Simulation summary

Formula & Symmetry & Theory & Result \\
\hline
Cs2SeCl2F4 & I4/mmm & r²SCAN+rVV10 shifted to the HSE06 gap & refractive index in the long-wavelength limit 1.87; ε_∞ 3.50; refractive index n (λ = 589 nm) 1.97; Δn (long-wavelength limit) 0.458; double refraction for 589 nm light 0.649; direct-transition absorption onset at α = 1 × 10⁴ cm⁻¹ 3.48 eV \\
CsGaHfCl6 & P-31c & r²SCAN+rVV10 shifted to the HSE06 gap & refractive index in the long-wavelength limit 1.76; ε_∞ 3.10; refractive index n (λ = 589 nm) 1.81; Δn (long-wavelength limit) 0.076; double refraction for 589 nm light 0.100; Abbe number V_d 19 \\
ThP2O6F2 & P-3m1 & r²SCAN+rVV10 shifted to the HSE06 gap & refractive index in the long-wavelength limit 1.62; ε_∞ 2.64; refractive index n (λ = 589 nm) 1.64; Δn (long-wavelength limit) 0.069; double refraction for 589 nm light 0.074; Abbe number V_d 66 \\
Ca2Al3Si3O13 & P2_1/m & r²SCAN shifted to the HSE06 gap & refractive index in the long-wavelength limit 1.76; ε_∞ 3.11; refractive index n (λ = 589 nm) 1.87; Δn (long-wavelength limit) 0.076; double refraction for 589 nm light 0.153; direct-transition absorption onset at α = 1 × 10⁴ cm⁻¹ 1.96 eV \\
Na3Y2ScSe6 & C2/m & r²SCAN+rVV10 shifted to the HSE06 gap & refractive index in the long-wavelength limit 2.39; ε_∞ 5.72; refractive index n (λ = 589 nm) 2.56; Δn (long-wavelength limit) 0.141; double refraction for 589 nm light 0.199; direct-transition absorption onset at α = 1 × 10⁴ cm⁻¹ 3.32 eV \\
Fe2VCl8 & C2/m & r²SCAN+U+rVV10 shifted to the HSE06 gap & refractive index in the long-wavelength limit 2.00; ε_∞ 3.99; refractive index n (λ = 589 nm) 2.58; Δn (long-wavelength limit) 0.357; double refraction for 589 nm light 1.435; direct-transition absorption onset at α = 1 × 10⁴ cm⁻¹ 2.17 eV \\
KIF6 & R-3 & r²SCAN shifted to the HSE06 gap & refractive index in the long-wavelength limit 1.68; ε_∞ 2.81; refractive index n (λ = 589 nm) 1.72; Δn (long-wavelength limit) 0.024; double refraction for 589 nm light 0.019; Abbe number V_d 25 \\
Fe2TiV3(PO4)6 & P1 & r²SCAN+U shifted to the HSE06 gap & refractive index in the long-wavelength limit 1.91; ε_∞ 3.66; refractive index n (λ = 589 nm) 1.58; Δn (long-wavelength limit) 0.172; double refraction for 589 nm light 0.455; direct-transition absorption onset at α = 1 × 10⁴ cm⁻¹ 1.55 eV \\
NiPd2O2(SeO4) & C2/c & r²SCAN+U shifted to the HSE06 gap & refractive index in the long-wavelength limit 3.65; ε_∞ 13.4; refractive index n (λ = 589 nm) 3.88; Δn (long-wavelength limit) 1.480; double refraction for 589 nm light 1.065; direct-transition absorption onset at α = 1 × 10⁴ cm⁻¹ 1.03 eV \\
MnVO3 & Cmcm & r²SCAN+U shifted to the HSE06 gap & refractive index in the long-wavelength limit 1.95; ε_∞ 3.79; refractive index n (λ = 589 nm) 2.02; Δn (long-wavelength limit) 0.214; double refraction for 589 nm light 0.233; Abbe number V_d 17 \\
C16H14BN6Tl & P2_1 & r²SCAN+rVV10 shifted to the HSE06 gap & refractive index in the long-wavelength limit 1.87; ε_∞ 3.48; refractive index n (λ = 589 nm) 1.93; Δn (long-wavelength limit) 0.052; double refraction for 589 nm light 0.065; Abbe number V_d 17 \\
C7H11N3O2S & P-1 & r²SCAN+rVV10 shifted to the HSE06 gap & refractive index in the long-wavelength limit 1.75; ε_∞ 3.05; refractive index n (λ = 589 nm) 1.78; Δn (long-wavelength limit) 0.314; double refraction for 589 nm light 0.351; Abbe number V_d 28 \\
Ba4PdBi2Sb2 & C2/m & r²SCAN shifted to the HSE06 gap+SOC & refractive index in the long-wavelength limit 3.70; ε_∞ 13.7; refractive index n (λ = 589 nm) 3.65; Δn (long-wavelength limit) 0.582; double refraction for 589 nm light 0.836; direct-transition absorption onset at α = 1 × 10⁴ cm⁻¹ 0.72 eV \\
FrLiZnS2 & I-4m2 & r²SCAN shifted to the HSE06 gap & refractive index in the long-wavelength limit 2.10; ε_∞ 4.42; refractive index n (λ = 589 nm) 2.18; Δn (long-wavelength limit) 0.050; double refraction for 589 nm light 0.058; Abbe number V_d 19 \\
CsRbV2Br8 & R-3 & r²SCAN+U+rVV10 shifted to the HSE06 gap & refractive index in the long-wavelength limit 1.77; ε_∞ 3.13; refractive index n (λ = 589 nm) 1.82; Δn (long-wavelength limit) 0.000; double refraction for 589 nm light 0.002; Abbe number V_d 17 \\
Rb2Sr(SeO3)2 & R-3m & r²SCAN shifted to the HSE06 gap & refractive index in the long-wavelength limit 1.71; ε_∞ 2.91; refractive index n (λ = 589 nm) 1.73; Δn (long-wavelength limit) 0.127; double refraction for 589 nm light 0.137; Abbe number V_d 42 \\